Calculated properties

* monoclinic Na₂Al₂S₃Se (space group C2, #5): DFT (r2SCAN) ρ 2.444 g/cm3, mean nearest-neighbour (NN) spacing 2.401 Å, a-axis lattice constant 11.11 Å, b lattice parameter 6.318 Å, length of lattice vector c 6.403 Å, conventional unit cell angle β 123.7 °